First-principles data

ordered Hf₁.₅Zr₁.₅N₂ (Cm, #8) by LAK (remark: doubtful: it includes the strain energy of another functional's geometry) -> heat of formation -1.4 eV/atom
L12 Pd₃Pt, neutral palladium vacancy defect, in the platinum-rich limit, using a cell of 32 atoms by DFT-PBE -> defect formation energy 1.1 eV
Li₂ScAg₂ (C2/m, #12) by DFT-PBE -> density of states within about 0.2 eV of the Fermi energy 0.457 states/eV per atom
Ag₂NiSn (P4/nmm, #129) by SevenNet-0 (machine-learned potential) (remark: doubtful: it relaxed to a cell whose proportions differ from the given one's by over 8%) -> elastic stiffness coefficient c44 10.39 GPa